Computed values

At the GGA-PBEsol level, a neutral B_i center in Zr (Fm-3m) (27 atoms/cell) shows a density of states N(E) averaged over approximately EF ± 0.4 eV of 1.291 states/eV per atom. According to GGA-PBEsol, Mo2N (Pmmn) has a density of states N(E) averaged over approximately EF ± 0.4 eV of 0.419 states/eV per atom. According to HSE, GaSb3SnZn (Imm2) has a density of states N(E) averaged over approximately EF ± 0.4 eV of 0.029 states/eV per atom. According to HSE, Be12Fe (I4/mmm) has a density of states N(E) averaged over approximately EF ± 0.4 eV of 0.123 states/eV per atom. According to r²SCAN+D3(BJ)-ATM, Ba2LaRuS5O (I4mm) (remark: not the ground state) has a density of states N(E) averaged over approximately EF ± 0.4 eV of 0.400 states/eV per atom, a spin polarisation in the vicinity of the Fermi level of -17.98 % and a maximum atom-resolved spin moment of 1.490 μB. At the HSE level, an As_Si center in PdSc6Si2 (P31m) (1 out of 6) (remark: doubtful: the cells may differ in a second way, such as a distortion that only some of them made, so their differences needn't come from the stated change) shows a density of states N(E) averaged over approximately EF ± 0.4 eV of 0.757 states/eV per atom. At the r²SCAN+rVV10 level, C2Fe5V (P2_1) (remark: doubtful) shows a density of states N(E) averaged over approximately EF ± 0.4 eV of 0.601 states/eV per atom, a spin polarisation in the vicinity of the Fermi level of -29.37 %, a maximum atom-resolved spin moment of 2.530 μB and a mixing energy relative to V3C and Fe3C in the Pnma structure of -6.689 meV atom⁻¹. At the HSE level, Cd substituting for In in Pd8In2Bi (Cmmm) (1 in 6) shows a density of states N(E) averaged over approximately EF ± 0.4 eV of 0.245 states/eV per atom.